{"formula": "holmium bismuth oxide (HoBiO₃)", "sg": "R3c, rhombohedral", "xc": "r²SCAN", "energy of the self-trapped electron level below the conduction band edge [eV]": 2.64, "stabilization energy due to electron self-trapping [eV]": 0.73}